DFT results

Compound & Symmetry & Case & Functional & Remark & Highest phonon wavenumber at q = 0 (without LO–TO splitting) [cm-1] \\
\hline
CsNa$_2$Bi & Pmmn & at 6 GPa & PET-OMAD-S (machine-learned potential) & doubtful: the result may have an error that comes from the set-up or the analysis; without LO-TO splitting & 170 \\
NiCuBi2 & P-3m1 & - & HSE & without LO-TO splitting & 188 \\
PbHg$_4$Se$_2$Te$_3$ & I-4m2 & - & r²SCAN & without LO-TO splitting & 149 \\
Cd4ZnTe5 & I-4m2 & - & Stillinger-Weber (force field) & without LO-TO splitting & 257 \\